DFT results

Task: estimate the DFT-PBEsol result for ordered LaAl0.25Ga0.75O3 (space group R-3, No. 148).
Answer: energy of mixing from LaGaO3 and LaAlO3 in the R-3c structure 3.628 meV/atom